DFT results

crystal	symmetry	case	method	remark	density of states within about 0.2 eV of the Fermi level [states/eV per atom]
trigonal TiTaC2 (10-10)	#164	8.9 Å film	MS-PBEl	-	0.285
monoclinic TaMoSe3Te	#8	2D sheet, 2 layers	r2SCAN+D3(BJ)	-	0.234
hexagonal Y3PtIn3Sn2 (10-10)	#189	13.0 Å film	r2SCAN	-	0.325
HfZr2N	Immm	(010) surface, 6.6 Å film	HSE06	-	0.546
tetragonal TiNi2Si3 (1 0 1)	#139	11.0 Å film	PBEsol	-	0.473
hexagonal ThPtIn (10-10)	#189	19.5 Å film	N12	-	0.650
rhombohedral CaCu3 (11-20)	#166	4.1 Å film	r2SCAN	doubtful	0.342
orthorhombic SrAuSn2	#63	-	PBEsol	doubtful	0.321
hexagonal La6AlSb2	#189	-	r2SCAN+D3(BJ)	-	1.162
tetragonal Ti5Ru4Rh (1 1 0)	#123	8.6 Å film	PBEsol	-	0.706
Sr2Zn6Ga3	-	film, in (10-10) orientation,, about 13 Å thick (on the ordered crystal's own axes)	LDA	-	0.418
tetragonal Zr2PdAl2 (1 0 0)	#127	9.7 Å film	r2SCAN	-	0.603